Computed values

CF$_{3}$CHO(a) → CF$_{3}$CO(a) + H(a) on the Ir(111) surface with a preadsorbed nitrogen density of 3.9 atoms/nm², supercell area of 1.03 nm²
functional: RPBE//rev-vdW-DF2
remark: the reactant is unbound in this method, so this means little
E$_{a}$ from the adsorbed reactant: 0.16 eV